r²SCAN predicts that an In atom (bonded to 5 O; 3.64 Å from the defect) at interstitial H (charge +1; as a hydroxyl; nearest metals Zn at 2.4 Å, Zn at 2.5 Å, In at 2.6 Å, Zn at 2.7 Å and Zn at 3.0 Å) in In-Ga-Zn oxide (amorphous, 1:3:2 metal atomic ratio) (remark: such values missed their lab check, which had only other elements; a learned potential made the glass) has a ¹¹⁵In quadrupole coupling C_Q (eQV_zz/h) of -252 MHz and an EFG tensor asymmetry of 0.52. HSE06-D3//r2SCAN+rVV10 gives N2H4 adsorbed on hydroxylated bixbyite Y2O3(111), with 3.1 bridging OH per nm² (coverage 0.52 per nm², intact) (remark: not checked against measurements) an adsorption energy (negative if bound) of -1.30 eV. ωB97X-D3(BJ) predicts that the gas-phase reaction Al(CH3CH(CH3)O)(CH3)2 + SiH(OSiH3)3 → Al(Si(OSiH3)3)(CH3CH(CH3)O)(CH3) + CH4 (second reactant: a molecular model of a hydride; surface modeled: silica) (remark: another of the model's groups binds in the highest saddle, which may lie too low) has a Δ‡S at 298 K and 1 bar (singlet PES, referenced to separated reactants) of -221.5 J/(mol K) and a zero-point energy correction to the activation enthalpy from separated reactants (singlet pathway) of -1.0 kJ/mol. HSE06 (partly with r2SCAN force constants) + T-matrix and Boltzmann transport gives the point defect Ru_Ge in zinc-blende Ge0.5Si0.5 (modeled as ordered, uncharged defect) (remark: the same calculation in r2SCAN missed its lab check; from a small supercell, whose images affect the defect strongly; the real, disordered material conducts heat much less well) a defect concentration at which κ_latt(300 K) is 10% below its defect-free value of 1.2e+19 per cm³ and a defect concentration at which κ_latt(300 K) is 50% below its defect-free value of 2e+20 per cm³. r2SCAN-D4//ωB97X-D3(BJ) predicts that the gas-phase dissociation EtCOOH → CH3CHC(O)OH + H (parent molecule: propionic acid) (remark: not checked against measurements) has a bond cleavage energy at 0 K of 3.68 eV. RPBE on rescaled r2SCAN geometries predicts that P_i migration in TiAl (space group P4/mmm) (remark: not checked against measurements; run without spin, though r2SCAN would give the crystal moments) has a migration barrier for 3D diffusion without ZPE correction of 1.59 eV and a 3D diffusion barrier with r2SCAN zero-point correction of 1.56 eV. r2SCAN+rVV10 predicts that the reaction Si-H* + Mo(PhEt)2 → Si-Mo(PhEt)(PhEt·H)* (Mo(PhEt)2 = bis(ethylbenzene)molybdenum) on silicon (100) surface, 2×1 dimer reconstruction, with one hydrogen atom on each dimer atom (1.18 nm² supercell) has a length of the new H-C bond in the product of 1.19 Å and a length of the new Mo-Si bond in the product of 2.64 Å. PBEsol ΔSCF on HSE06 geometries predicts that a Hf atom (bonded to 6 O at 2.10 to 2.52 Å and 1 Hf at 3.81 Å; 1.9 Å from the defect's centre; 1.4 Å into the monoclinic HfO2 from the interface) at an O vacancy (charge -1; spin moment 1 μB; 1.5 Å into the monoclinic HfO2 from the interface) in a stack of monoclinic HfO2(001) on amorphous SiO2 (remark: atoms' shifts narrowly missed their lab check; one small model of the interface; the mean of any spin-split line; the frozen core made Hf's shifts 21% too large in test molecules) has a Hf 4f binding energy shift with respect to the average peak position within the monoclinic HfO2 without the defect of -0.99 eV.